Calculated properties

At the r2SCAN meta-GGA level, Rh$_{2}$MgCaGe$_{2}$ (P4mm) shows a ρλ along the worst axis of 20.5 ×10⁻¹⁶ Ω m².
According to r2SCAN meta-GGA, TiTa2P (Cmcm) has a ρλ along the worst axis of 17.4 ×10⁻¹⁶ Ω m².
At the r2SCAN+rVV10 level, PtLa$_{2}$Se (R$\bar{3}$m) shows a plasma frequency ω$_{p}$ of 2.47 eV, a Fermi-surface rms average of v$_{F}$ of 4.03 ×10⁵ m/s, a product of electrical resistivity ρ and carrier mean free path λ of 34.1 ×10⁻¹⁶ Ω m², a minimum plasma energy ħω_p of 1.64 eV, a largest principal value of ω$_{p}$ of 2.79 eV and a figure of merit ρλ along the optimal transport axis of 27.1 ×10⁻¹⁶ Ω m².
According to HSE06 hybrid DFT, K3Cu2Br2Cl5 (I4/mmm) has a theoretical energy band gap of 0.00 eV.